First-principles data

ZnCl2 adsorbed on fluorinated bixbyite In2O3(111) with 10.1 F per nm², coverage 0.56 per nm², intact | r2SCAN+rVV10 (remark: one of several forms of this termination) | shortest adsorbate–surface Cl–In distance 2.62 angstrom | shortest adsorbate–surface Zn–O distance 2.07 angstrom | shortest adsorbate–surface Zn–F distance 1.97 angstrom | largest change in Zn–Cl bond distance upon adsorption 0.167 angstrom